{"compound": "face-centered cubic cobalt", "system": "substitutional Re", "method": "DFT (PBEsol)", "local moment on the solute [μB]": -0.3, "change in the total moment from the defect [μB]": -6.3}